1. Mg2ZnO3 (C2/m, monoclinic), C2/m order with 44% unlike pairs: DFT-PBEsol total energy with respect to the C2/m configuration with 50% unlike-atom pairs 2.399 meV/atom